Computed values

1. SiIOCH(CH2N(CH3)2)(CH3) adsorbed on Ni-terminated δ-Ni2Si(100) (axes b < a < c): rev-vdW-DF2 minimum adsorbate–surface N–Ni distance 2.10 angstrom, minimum adsorbate–surface Si–Ni distance 2.18 angstrom, shortest bond from adsorbate Si to surface Si 2.91 angstrom, minimum adsorbate–surface I–Ni distance 2.67 angstrom, largest C-C bond length inside the adsorbate 1.54 angstrom, maximum C–N bond distance in the adsorbate 1.50 angstrom
2. La on W's site in amorphous W2N, mean over sites: PBEsol on r2SCAN geometries (remark: not checked against measurements; a learned potential made the glass) E_sub with μ_La and μ_W set to the bulk elements 1.80 eV
3. ordered Hf₀.₅Zr₀.₅O₂ in Pc, substitutional Co on the Hf site, total magnetic moment 3 μB for q = -2 and 2 μB for q = -3: r2SCAN + one-dimensional multiphonon theory with HSE06 coupling (remark: a real capture probably passes through an excited state; from an extrapolated curve; other routes probably dominate; such values missed their lab check badly, and real capture can be far faster) σn(T = 300 K) for direct multiphonon capture of an electron at a defect of charge -2 2.1e-22 cm²
4. gaseous TiBr3: ωB97M-V//PBE0-D3(BJ) electronic ground-state spin multiplicity 2
5. SiO₂/Si₃N₄ stack (structure 2), N atom (bonded to 3 Si at 1.74 to 1.79 Å; 2.7 Å into the amorphous Si3N4 from the interface) in a stack: HSE06 (remark: one small model of the interface) IAO-derived net atomic charge q(N) in the ground state -1.11 e
6. the gas-phase dissociative electron attachment e⁻ + SnMe2(SiH3) → SnMe2 + SiH3⁻: ωB97M-V//ωB97X-D3(BJ) (remark: not checked against measurements) thermochemical threshold at 0 K 0.20 eV
7. gaseous Si(OMe)2(OtBu), name: (tert-butoxo)dimethoxosilicon: binary-encounter-Bethe (BEB) theory on Hartree-Fock orbitals with an ωB97M-V threshold (remark: not checked against measurements) Maxwell-averaged electron ionisation rate coefficient ⟨σv⟩ at Te = 2 eV 5.4e-16 m³/s, Maxwell-averaged electron ionisation rate coefficient ⟨σv⟩ at Te = 3 eV 3.7e-15 m³/s, Maxwell-averaged electron ionisation rate coefficient ⟨σv⟩ at Te = 5 eV 2.4e-14 m³/s, Maxwell-averaged electron ionisation rate coefficient ⟨σv⟩ at Te = 10 eV 1.4e-13 m³/s
8. gas-phase dissociative ionization e⁻ + Hf(SiH3)(OMe)3 → Hf(OMe)3⁺ + SiH3 + 2 e⁻: B2GP-PLYP-D3(BJ)//ωB97X-D3(BJ) (remark: not checked against measurements) thermochemical threshold at 0 K 8.85 eV